{"compound": "bare (0001)-oriented α-Al2O3 substrate", "system": "reaction HfCl4 → HfCl3* + Cl* (dissociative adsorption), periodic surface cell, 1.37 nm²", "method": "RPBE//r2SCAN+rVV10", "remark": "not checked against measurements", "pre-reaction adsorption energy, negative when bound [eV]": -2.32, "reaction energy ΔE, separated reactants → product [eV]": -2.42, "reaction energy ΔE, separated reactants → product, at the most favorable site found [eV]": -2.83}
{"compound": "amorphous InGaZnO4 with 6.9 OH groups per square nanometer", "system": "reaction O-SiH2(NHtBu)* + H2O → O-SiH2(OH)* + tBuNH2 (co-reactant's ligand exchange; following O-H* + SiH2(NHtBu)2 → O-SiH2(NHtBu)* + tBuNH2; the grafted Si is bonded to one O of the surface), periodic surface cell, 1.16 nm²", "method": "rev-vdW-DF2//r2SCAN+rVV10", "remark": "not checked against measurements; one patch of a glass that a learned potential made", "pre-reaction adsorption energy, negative when bound [eV]": -0.60, "reaction energy from separated reactants to separated products [eV]": -0.34, "energy of reaction from isolated reactants to adsorbed products, before any product desorbs [eV]": -0.82, "product desorption energy [eV]": 0.48}
{"compound": "dimer-reconstructed Si(100)-(2×1) surface with each dimer atom capped by one H", "system": "etch step H2O2(g) → H2O (near the surface, with no covalent bond to it) + O (on the site's own Si and its neighbour Si), with the surface's Si-Si (the named bond) parted (the first reaction of H2O2 near the Si-Si dimer bond of (*O)(*Si)(*SiH)SiH; O inserted in one of its back bonds), 1.18 nm^2 surface supercell", "method": "HSE06-D3(BJ)//r2SCAN+rVV10", "remark": "not checked against measurements", "binding energy of the reactant on the surface before reaction (negative if bound) [eV]": -0.30, "ΔE_rxn (separated reactants → product) [eV]": -5.65}
{"compound": "Si0.5Ge0.5(100)-(2×1) slab with every dimer atom bonded to a single Cl", "system": "etch step Cl2(g) → 2 Cl (together on the site's own Si), with the surface's Ge-Si (the named bond) and Si-Cl parted (the first reaction of Cl2 near the Si-Ge back bond of (*Ge)(*Si)SiCl2; once the site has reacted with 1 Cl2), 1.22 nm^2 surface supercell", "method": "RPBE//r2SCAN+rVV10", "remark": "not checked against measurements; includes the strain of a crowded layer; one random arrangement of the alloy", "binding energy of the reactant on the surface before reaction (negative if bound) [eV]": 0.14, "ΔE_rxn (separated reactants → product) [eV]": -0.64}
{"compound": "SiO2(101) surface (α-cristobalite) bearing 4.9 OH/nm² as single silanols", "system": "reaction O-H* + Mo(NMe2)4 → O-Mo(NMe2)3* + HNMe2 (first ligand exchange), periodic surface cell, 1.63 nm²", "method": "rev-vdW-DF2//r2SCAN+rVV10", "remark": "not checked against measurements", "pre-reaction adsorption energy, negative when bound [eV]": -0.85, "overall reaction energy at the best site found, separated reactants to separated products [eV]": -0.96}
{"compound": "otherwise clean InP(001)-2×4 with mixed dimers", "system": "reaction H2(g) + CH3* → H* + CH4(g) (exchange with a surface group; the molecule's H atom bonds to the surface group's C atom, and the rest of the molecule stays on the surface) at a surface In atom, a neighbouring P bears H, 2.77 nm² cell", "method": "RPBE//r2SCAN+rVV10", "remark": "not checked against measurements", "pre-reaction adsorption energy, negative when bound [eV]": 0.02, "reaction energy from separated reactants to separated products [eV]": -0.51, "energy of reaction from isolated reactants to adsorbed products, before any product desorbs [eV]": -0.45, "product desorption energy [eV]": -0.07}
{"compound": "bare Ge(001)-2×1 surface", "system": "reaction GeCl2(g) → GeCl2* (addition to dangling bonds; the Ge atom bridges the two sites) at neighbouring atoms of two dimers in one row (bare Ge and bare Ge), periodic surface cell, 2.56 nm²", "method": "RPBE//r2SCAN+rVV10", "remark": "not checked against measurements; one of the step's bonds has already formed", "pre-reaction adsorption energy, negative when bound [eV]": -0.03}
{"compound": "AlN(10-10) with OH on every surface Al and H on every surface N, one per atom", "system": "reaction O-H* + HfCl4 → O-HfCl3* + HCl (first ligand exchange), periodic surface cell, 0.93 nm²", "method": "rev-vdW-DF2//r2SCAN+rVV10", "remark": "not checked against measurements", "pre-reaction adsorption energy, negative when bound [eV]": -2.05}